Computed values

rev-vdW-DF2 run on α-cristobalite SiO2(101) with 4.9 single silanols per nm², band of the Si-O stretch of OH bonded to Hf and Si (mixed with the torsion of OH bonded to Si; 2 modes per cell) at the reacting site before the step Hf-O-H* + TiCl4 → Hf-O-TiCl3* + HCl (earlier: HfCl4 binds at O-H and loses Cl as HCl, then H2O replaces the grafted group's Cl with OH, releasing HCl (three times)), 1.6 nm² cell (remark: not checked against measurements) finished: surface-normal component of the infrared intensity per cell = 20 km/mol
PBEsol run on otherwise H-terminated Si(001)-2×1, band of the bend of SiH bonded to three Si (2 modes per cell) at the reacting site after the step H2O(g) → OH* + H* (at the two atoms of one dimer (bare Si and bare Ge)), simulation cell of 2.4 nm² (remark: not checked against measurements; the product may have lower forms; rough, from few k-points) finished: in-plane IR intensity per cell (x + y) = 600 km/mol
r²SCAN+rVV10 run on bare Ru(0001) surface, band of the antisymmetric C-H stretch of CH3 bonded to Al and Ru (one mode per cell) at the reacting site after the step AlMe3 → AlMe2* + Me*, simulation cell of 1.0 nm² (remark: not checked against measurements; the product may have lower forms) finished: surface-normal component of the infrared intensity per cell = 0.3 km/mol
PBEsol run on β-Si3N4(0001) with 6.0 NH2 and 6.0 NH per nm², band of the C-H stretch of CH bonded to two C (5 modes per cell) at the reacting site after the step N-H* + SiPh(OMe)3 → N-SiPh(OMe)2* + MeOH, 1.5 nm² cell (remark: not checked against measurements; the product may have lower forms; rough, from few k-points) finished: in-plane IR intensity per cell (x + y) = 39 km/mol
PBEsol run on a-HfO2 with 6.7 surface OH sites per nm², band of the bend of OH bonded to two Hf (the highest in wavenumber of 4 such; one mode per cell) at the reacting site after the step O-H* + MoO2Cl2 → O-MoO2Cl* + HCl, simulation cell of 1.2 nm² (remark: not checked against measurements; one small patch, and a learned potential made the glass; the product may have lower forms) finished: surface-normal component of the infrared intensity per cell = 14 km/mol
rev-vdW-DF2 run on bare Mo(110) surface, band of the C-C stretch of CH2 bonded to C and Ru (mixed with the C-C stretch of CH3 bonded to C; one mode per cell) at the reacting site after the step Ru(dmbd)(CO)3 → Ru(dmbd)(CO)2* + CO* (dmbd = 2,3-dimethylbutadiene), simulation cell of 1.1 nm² (remark: not checked against measurements; the product may have lower forms) finished: surface-normal component of the infrared intensity per cell = 0.0 km/mol
PBEsol run on a-InGaZnO4 with 6.9 surface OH sites per nm², band of the rock of CH3 bonded to Si (the 2nd highest in wavenumber of 3 such; one mode per cell) at the reacting site before the step O-H* + O-SiMe2(NMe2)* → (O)2SiMe2* + HNMe2 (earlier: SiMe2(NMe2)2 binds at O-H and loses NMe2 as HNMe2), simulation cell of 1.2 nm² (remark: not checked against measurements; one small patch, and a learned potential made the glass) finished: surface-normal component of the infrared intensity per cell = 0.0 km/mol